According to DFT-PBE, ordered Hf$_{0.5}$Zr$_{0.5}$O$_{2}$ [P2$_{1}$] (ε$_{biax}$ = +1.6% in the (100) plane, all other strains zero) has a strain energy of 8.061 meV per atom and an average of the two in-plane principal stresses (tension taken as positive) of 6.908 GPa.